LaY2Cu (P4/mmm) / r2SCAN / volume 28.2 Å³/atom
VCoSi (No. 186) / r2SCAN / density of states within about 0.2 eV of the Fermi level 0.272 states/eV per atom